Computed values

crystal, symmetry, case, functional, remark, change in total supercell magnetisation on introducing a vacancy [μB]
B14O, R3m, neutral boron vacancy, r2SCAN, -, 1
NaSn2I3Br2, Cmcm, neutral tin vacancy, r2SCAN, -, 0.00
TbY2Au2As4, C2/m, neutral terbium vacancy, r2SCAN, 4f moments left out, 0.00
Nb4N5, I4/m, neutral N vacancy, r2SCAN, -, 0.00
NaCa12Sn4SbTe18, P4mm, neutral calcium vacancy, r2SCAN, -, 0.00
Ca4Mg3Ag2Cd3As8, P3m1, neutral calcium vacancy, r2SCAN, -, 0.00
La2Pd2S5, P42/m, neutral S vacancy, r2SCAN+rVV10, -, 0.00
Bi2MgS4, Fd-3m, neutral sulfur vacancy, r2SCAN+rVV10, -, 0.00